[N12] intermetallic CrRuFeGa (F-43m, no. 216): near-Fermi-level density of states (DOS, window half-width ≈ 0.4 eV) = 0.900 states/eV per atom, spin polarization near the Fermi level = 68.10 %, largest on-site spin moment = 1.172 μB